N12-SX run on Sr2ZnNAs (P21/m), (010) surface plane, slab thickness = 4.0 Å finished: calculated smallest direct gap = 1.472 eV
r²SCAN run on PdNiP (P4/nmm), (100) surface plane, slab thickness = 10.7 Å finished: average nearest-neighbor distance ⟨dNN⟩ = 2.248 Å, z_max − z_min of the slab's atomic positions = 9.396 Å, shortest interatomic distance d_min = 2.164 Å
vdW-DF3-opt1 run on La3RhIn3Si2 (P31m) (remark: doubtful: the average over energy may be far from the value at the Fermi level itself, and can even change the other way) finished: electronic DOS in a window of about ±0.4 eV centered on the Fermi energy = 0.478 states/eV per atom
r²SCAN run on TiRuFeGe (F-43m), (110) surface, 6.2 Å film (remark: doubtful) finished: surface formation energy = 2.18 J/m^2
HSEsol run on VMoC (P3m1), (11-20) surface plane, slab thickness = 7.4 Å finished: electronic DOS in a window of about ±0.2 eV centered on the Fermi energy = 0.530 states/eV per atom
r²SCAN run on WMnPd14 (P4/mmm), neutral Pd vacancy (V(Pd)) (site 4 of 5), simulation box of 32 atoms finished: mean outward relaxation of the nearest neighbours around the defect = -0.060 Å, greatest distance moved by any host atom = 0.091 Å
r²SCAN run on Mn3IrSi (P213), (110) surface plane, slab thickness = 8.8 Å finished: total magnetic moment per atom = 2.41 Bohr magnetons per atom
GGA-PBEsol run on ZrCo2P2 (I4/mmm) finished: lowest Γ-point phonon frequency excluding acoustic modes (imaginary reported as negative) = 155.4 cm⁻¹
HSE run on In2Al4As5Sb (P3m1), Ga substitutional on Al (Ga(Al)) (site 2 of 4), on 1 of 16 sublattice sites finished: calculated largest spacing between adjacent energy levels near the Fermi level = 1.036 eV, calculated HOMO-LUMO energy gap ΔEHL = 1.036 eV
r²SCAN run on Cd6ZnS7 (I-4m2), neutral Zn-on-Cd antisite (site 1 of 3), 28-atom cell, from the pure elements finished: defect formation energy = -0.25 eV
SevenNet-0 (machine-learned potential) run on Mg2Nb2O7 (C2/m) finished: V/N = 14.1 Å³/atom
LDA run on V4AlB5 (Amm2) (remark: doubtful: it includes the strain energy of another functional's geometry) finished: heat of formation = -0.63 eV per atom
BEEF-vdW run on YSc2N3 (Pmmn), (100) surface plane, slab thickness = 9.7 Å (remark: doubtful: it includes the strain energy of another functional's geometry) finished: surface formation energy = 2.35 J/m^2
r²SCAN+D3(BJ)-ATM run on Sc3AlAs4S16 (I-4) finished: heat of formation = -0.76 eV per atom
HSE run on CoCuAl2 (Fm-3m), Ni substituting for Cu, 1 in 8 finished: electronic DOS in a window of about ±0.4 eV centered on the Fermi energy = 0.359 states/eV per atom
GGA-PBEsol run on Nb2TiVO8 (Imm2), (100) surface, 10.0 Å film (remark: doubtful: a label or description may not fit the structure that was computed) finished: surface formation energy = 0.69 J/m^2
HSE run on LiZnPO4 (I-4) finished: heat of formation = -2.31 eV per atom
GGA-PBEsol run on ScPt3Al2 (P63/mmc), (10-10) surface plane, slab thickness = 11.1 Å finished: work function = 4.53 eV
SCAN0 run on KNa2Au3P2 (R-3m) finished: calculated Eg = 1.53 eV
HSE run on karrooite (MgTi2O5), Si substitutional on O (Si(O)) (next to 2 Mg and 2 Ti), on 1 of 30 sublattice sites finished: substitution energy E_sub = 10.82 eV
r²SCAN-L run on ZrMoS2Te2 (P3m1), neutral S vacancy (V(S)) (next to 3 Mo), simulation box of 24 atoms finished: electronic DOS in a window of about ±0.4 eV centered on the Fermi energy = 0.537 states/eV per atom
HSE run on Ba2MgSeO6 (Fm-3m), neutral H at an interstitial site (H(i)), 40-atom cell, μi = μi(pure element) (remark: doubtful: it includes the strain energy of another functional's geometry) finished: defect formation energy = 0.45 eV
r²SCAN run on cubic elpasolite Cs2KInCl6 finished: heat of formation = -2.00 eV per atom
vdW-DF2 run on Hg3Zn4Te7 (Cm), Cd substitutional on Zn (Cd(Zn)) (site 4 of 4), on 1 of 12 sublattice sites (remark: doubtful: it includes the strain energy of another functional's geometry) finished: substitution energy E_sub = 0.04 eV